DFT results

| crystal | system | functional | remark | result |
|---|---|---|---|---|
| dissociative (e,2e) ionization of gas-phase Ta(SiH₃)Cl₄ to SiH₃⁺ and neutral TaCl₄ | - | B2GP-PLYP-D3(BJ)//ωB97X-D3(BJ) | not checked against measurements | thermodynamic threshold energy at 0 K 10.06 eV |
| substitutional Sn atom in the top layer of Rh(111) | - | rev-vdW-DF2 | this method missed its lab check on pure metals | substitution energy E_sub (Sn from solid α-Sn, Rh to solid Rh) -1.97 eV; E_segr from a like site at 4.3 Å depth to this site (negative if exothermic) -1.56 eV |
| adlayer of Me-amd on Ni/Si-terminated NiSi(111) | 1.16 nm² cell, Me-amd: N,N'-dimethylacetamidinate | RPBE//rev-vdW-DF2 | not checked against measurements; a forced packing, past saturation | mean energy of formation per adspecies at a surface density of 4.3 nm⁻², relative to CH₄(g), NH₃(g) and H₂(g) 6.31 eV; mean energy of formation per adspecies at a surface density of 5.2 nm⁻², relative to CH₄(g), NH₃(g) and H₂(g) 7.10 eV |
| adsorbate-free Cu (111) facet | N atom (bonded to C) of intact adsorbed CN, θ = 1.14 nm⁻² | PBEsol ΔSCF on r2SCAN+rVV10 geometries | not checked against measurements | N 1s binding energy shift relative to N bonded to 3 H in gas-phase NH₃, with the work function of the adsorbate-free surface added -4.05 eV |